Computed values

[DFT-PBEsol] cubic V3Si (trivanadium silicide) [#225]: density of states within about 0.4 eV of the Fermi level = 1.073 states/eV per atom
[HSE12] tetragonal MnFeCo2 [#119]: density of states within about 0.4 eV of the Fermi level = 0.308 states/eV per atom, spin polarisation near the Fermi level = -39.62 %, largest spin moment on one atom = 3.792 μB
[HSEsol] monoclinic Ti4Nb3 [#11], Vac_{Ti}^{0} (site 2 of 4), 28-atom cell: density of states within about 0.4 eV of the Fermi level = 0.957 states/eV per atom
[DFT (r2SCAN)] TiNb2C2 [C2/c], Ag substituting for Ti, 1 in 6: density of states within about 0.4 eV of the Fermi level = 0.442 states/eV per atom